According to RPBE on r²SCAN geometries, Co diffusion via vacancies in cubic AlSc [#221] (substitutional on the Sc site, paired with V_Sc) (remark: not checked against measurements; the whole cell distorts, so it may depend on the cell's size; may not be converged with the cell's size) has a solute–vacancy binding enthalpy at 0 K (positive when the pair is bound) of 0.12 eV.
At the r²SCAN+rVV10 level, the reaction O-H* + InCl3 → O-InCl2* + HCl (first ligand exchange) on amorphous InGaZnO4 with 6.9 OH per nm² (1.16 nm² cell) (remark: not checked against measurements; a more strongly bound state lies off this path; one patch of a glass that a learned potential made; the gas binds more strongly elsewhere, from where a barrier would be higher) shows an adsorption energy E_ads of the reactant (negative = exothermic) of -2.44 eV.
According to harmonic transition-state theory on optB88-vdW//rev-vdW-DF2, the reaction HCOOH* → HCO* + OH* on Mo(110) precovered with 2.7 N(CH3)2 per nm² (1.12 nm² cell) (remark: the same calculation in rev-vdW-DF2 missed its lab check on clean surfaces' barriers; any barrier to entering the layer is left out) has a log10 of the unblocked reaction probability per gas-surface encounter at 300 °C (no blocking by the layer) of 0.0.
According to r2SCAN, a Mg–vacancy defect pair (Mg_Si–V_O) in α-quartz silica (spin-polarized, total moment 0 μB at charge state 0 and 1 μB at charge state -1, not the lowest-energy structure but a metastable one at charge state -1) (remark: this method missed its lab check) has a (0/-) CTL above the VBM of 4.55 eV and a (0/-) CTL below the CBM of 2.06 eV.
At the RPBE on r²SCAN geometries level, solute Mg atoms in hexagonal zirconium diboride [#191] (chemical-potential range limited by precipitation of the pure elements or by vacancies forming spontaneously, without other compounds as competing phases) (remark: the same calculation in r2SCAN missed its lab check; may not be converged with the cell's size; this route is in doubt) shows an equilibrium Ea for Zr-vacancy-assisted diffusion from the ground-state site, Zr-rich of 10.38 eV and an equilibrium Ea for Zr-vacancy-assisted diffusion from the ground-state site, B-rich of 7.39 eV.
At the optB88-vdW on rev-vdW-DF2 geometries level, an ordered monolayer of the carboxylic acid C7HF5O2 (R-COOH → RCOO* + H*, R = pentafluorophenyl, H* on a surface anion) on clean monoclinic ZrO2(-111) (coverage 2.25 molecules nm⁻², 1 per surface cell) (remark: not checked against measurements) shows a monolayer formation energy per molecule from the uncoated substrate and the vapor (negative values favorable) of -2.95 eV.
At the rev-vdW-DF2 level, an adlayer of SiH on Si/Ti-terminated Ti5Si3(0001) (1.44 nm² cell) (remark: not checked against measurements) shows a mean formation energy per adsorbate at 2.8 per nm², against SiH4(g) and H2(g) of -0.79 eV, a mean formation energy per adsorbate at 6.9 per nm², against SiH4(g) and H2(g) of -0.78 eV, a mean formation energy per adsorbate at 8.3 per nm², against SiH4(g) and H2(g) of -0.66 eV, a mean formation energy per adsorbate at 11.1 per nm², against SiH4(g) and H2(g) of -0.51 eV, a mean formation energy per adsorbate at 12.5 per nm², against SiH4(g) and H2(g) of -0.46 eV and a mean formation energy per adsorbate at 14.6 per nm², against SiH4(g) and H2(g) of -0.40 eV.
At the r2SCAN level, an O atom (bonded to 2 Ga and 1 Zn; 2.75 Å from the defect) at an O vacancy holding one H (charge -1; as H on metal; the missing O was bonded to 2 Ga and 1 Zn; nearest metals Zn at 1.8 Å, Ga at 1.9 Å, Ga at 2.1 Å, Zn at 2.7 Å and Ga at 3.4 Å) in amorphous GaZnO_x (Ga/Zn = 1/2) (remark: not checked against measurements; a learned potential made the glass; metals trap two of the electrons, and in HSE06 such forms are almost never as stable as charge +1; without the cell's charged background, about 0.2 eV higher per unit of positive charge; with the core hole its sign may differ) shows an O 1s binding energy shift in the initial-state approximation, relative to the O mean in the pristine film of 0.06 eV and an initial-state ΔBE(O 1s) vs. the same atom without the defect of 0.12 eV.
At the PBEsol on HSE06 geometries level, a Nb–Si defect pair (Nb_Hf–Si_Hf) in monoclinic hafnium oxide [#14] (charge -1, spin 1, about C1 symmetry, nucleus: O with 2 Hf at 2.01 to 2.07 Å and 1 Nb at 2.15 Å, 2.15 Å from the atom with the most spin) shows an isotropic ¹⁷O hyperfine constant A_iso of 2.73 MHz, an A_dip(¹⁷O) (A∥ = A_iso + 2A_dip) of -1.83 MHz, a ¹⁷O NQCC of -1.64 MHz and a spin-up minus spin-down electron count in the atom's Voronoi cell of 0.074 electrons.
At the HSE06 on r²SCAN geometries level, an O atom (bonded to 1 In and 2 Ga; 2.48 Å from the defect) at an O vacancy with two H 3.5 and 4.1 Å away (charge 0; as two H on metals; the missing O was bonded to 1 In and 2 Ga; the metals nearest to the vacant site are Ga at 2.0 Å, In at 2.0 Å, Ga at 2.3 Å, In at 3.0 Å and In at 3.5 Å) in amorphous InGaO_x (In/Ga = 1/2) (remark: such values missed their lab check; a learned potential made the glass) shows an electric quadrupole coupling constant C_Q of the O-17 nucleus of 5.36 MHz.
According to HISS, an O vacancy near the interface of amorphous La2O3 on amorphous SiO2 (1.5 Å into the amorphous SiO2 from interface 2, at a site bonded to 1 La + 2 Si) (remark: one site in one model; includes a wider rearrangement of the stack; not converged with the cell's size; the same calculation in HSE06 missed its lab check) has an ε(+2/+1) − E_VBM, a-La2O3 of 2.82 eV and an ε(+1/0) − E_VBM, a-La2O3 of 3.18 eV.
At the r2SCAN level, V_N near the Al2SiO5/GaN(0001) interface (0.8 Å into the GaN from interface 2, the N face, (000-1), of GaN against Al2SiO5, at a site bonded to 3 Ga + 1 Si, Fermi level at the VBM of GaN, against N2 molecules) (remark: one site in one model; not checked against measurements) shows a ΔEf, charge state -1 of 6.16 eV and a ΔEf, charge state -2 of 9.65 eV.
At the PBE0-D3(BJ)/SMD//B3LYP-D4 level, the cleavage of the Al–P bond by H3PO4 in water for the AlCl2(H2O)-PH2 cluster model of AlP (plus 3 explicit H2O, etchant conc. 1 M, route beginning with attachment of the incoming group to the metal) (remark: this method missed its lab check; the change with temperature is unreliable; the vibrations don't confirm a saddle; the metal has fewer neighbors than in many solids, so may react far more easily than its film; the metal may hold too few waters; ωB97M-V's barriers on metals are below measured ones) shows a log10 of the reaction rate per bond in 1/s from the Eyring equation at 80 °C with 1 M etchant of 7.1 and a log10 of the reaction rate per bond in 1/s from the Eyring equation at 160 °C with 1 M etchant of 8.1.
At the rev-vdW-DF2//r²SCAN+rVV10 level, the etch step HF(g) → F (on 1 Ta) + H (on 1 OH) (HF splitting its H-F bond, starting over Ta and O) on amorphous Ta2O5 with a surface OH concentration of 4.7 × 10¹⁴ cm⁻² (in-plane cell area of 1.27 nm²) (remark: not checked against measurements; one patch of a glass that a learned potential made; the surface is metastable, as it has a lower form) shows an energy barrier from the adsorbed reactants to the transition state of 0.57 eV, a TS energy relative to isolated reactants of -0.44 eV and a reverse barrier of 0.17 eV.
At the PBEsol on HSE06 geometries level, As on N's site next to Ca on Ga's site in wurtzite GaN [P63mc] (charge +2, spin 1/2, about C1 symmetry, nucleus: N with 4 Ga at 1.94 to 1.97 Å, 3.28 Å from the atom with the most spin) shows an isotropic part of the nitrogen-14 hyperfine tensor of 7.38 MHz, a ¹⁴N anisotropic hyperfine constant b (A∥ = a + 2b) of 3.16 MHz, a CQ(¹⁴N) of 0.44 MHz and a spin-up minus spin-down electron count in the atom's Voronoi cell of 0.064 electrons.
At the HSE06+D3(BJ) level, a W vacancy near the interface of amorphous HfO2 on monolayer WS2 (3.1 Å into the monolayer WS2 from interface 2, at a site bonded to 6 S) (remark: one site in one model; the carrier is trapped on other atoms nearby; this method missed its lab check) shows an isotropic HFCC (183W) of the atom with the largest spin population, charge state +1 of -26.4 MHz.
At the r2SCAN level, (V_O + F) near the interface of amorphous SiO2 with overlying orthorhombic Hf0.5Zr0.5O2(100) (3.0 Å from interface 1, on the orthorhombic Hf0.5Zr0.5O2 side) (remark: one site in one model; a nearby site is lower; a lower state of another sort isn't counted; not checked against measurements) shows a binding energy (positive if bound) relative to a free F atom (Fermi level at the VBM of orthorhombic Hf0.5Zr0.5O2) of 3.82 eV and a binding energy (positive if bound) relative to a free F atom (Fermi level at mid-gap of orthorhombic Hf0.5Zr0.5O2) of 6.05 eV.
According to rev-vdW-DF2, CH2CCH2/NiSi2(111) (Si-terminated, Si precoverage 2.6 nm⁻²) (A = 1.15 nm²) (remark: the surface itself rearranges) has a net charge of the adsorbed species by Bader analysis of -1.22 e, a ΔΦ_ads of -0.37 eV and a highest harmonic wavenumber of the adsorbate of 3107 cm-1.
At the rev-vdW-DF2 level, HI* → H* + I* on Cl-precovered Rh(111) (7.0 Cl/nm²) (A = 1.01 nm²) (remark: this method missed its lab check on clean surfaces' barriers; any barrier to entering the layer is left out) shows an Ea,app (from the gas-phase reactant) of -0.17 eV.
At the LAK on r²SCAN geometries level, an O atom (bonded to 2 Ga and 1 Zn; 2.62 Å from the defect) at interstitial H (charge -1; as a hydroxyl; nearest metals Ga at 2.5 Å, Ga at 2.6 Å, Zn at 2.6 Å, Zn at 2.9 Å and Zn at 3.4 Å) in amorphous Ga-Zn oxide (Ga:Zn = 1:1) (remark: such values missed their lab check; a learned potential made the glass; metals trap two of the electrons; includes a lasting rearrangement of the glass) shows an electric quadrupole coupling constant C_Q of the O-17 nucleus of 5.52 MHz.
At the TASK level, interstitial H near the interface of Al2O3 on 4H-SiC(0001) (2.4 Å into the amorphous Al2O3 from interface 2, the C face, (000-1), of 4H-SiC against Al2O3, bonded to 1 O at charge +1, bonded to 2 Al at charge -1) (remark: one site in one model; one charge is only metastable; the H stays a proton, with its electrons on the stack's own atoms; its depth differs with its charge; the same calculation in HSE06 missed its lab check) shows a (+1/0) charge transition level above the VBM of 4H-SiC of 4.06 eV and a (0/-1) charge transition level above the VBM of 4H-SiC of -1.66 eV.
At the rev-vdW-DF2 with HSE06 band edges level, Fe incorporated on the Bi sublattice (Fe_Bi) in rhombohedral bismuth telluride (chemical potentials referenced to the elemental phases) (remark: not converged with the cell's size; not checked against measurements) shows a midgap formation energy of 1.39 eV and a q minimizing the formation energy E_f(q) at EF = Eg/2 above the VBM of 0.00 e.
According to r²SCAN ΔSCF, an In atom (with a share of the trapped electrons; neighbours O at 2.21, 2.23, 2.26, 2.26 and 2.53 Å; nearest metal In at 3.12 Å; 1.76 Å from the defect) at an O vacancy (charge 0; the missing O was bonded to 4 In; nearest metals In at 1.8 Å, In at 1.9 Å, In at 2.2 Å, In at 2.9 Å and In at 3.5 Å) in amorphous In2O3 (remark: not checked against measurements; a learned potential made the glass; it may ionize in a larger cell) has a ΔBE(In 3d) relative to the In mean in the defect-free film of -0.12 eV.
At the r²SCAN+rVV10 level, a Cl adatom on bare TiC(100) shows a closest Ti separation at the energetically most favourable adsorption site of 2.31 Å, an adsorption height at the most stable site, measured from the clean surface's topmost atom of 2.47 Å, a Bader charge in the most favourable adsorption site of -0.64 e and an abs(μ_spin) on the adatom (Hirshfeld, lowest site) of 0.00 μ_B.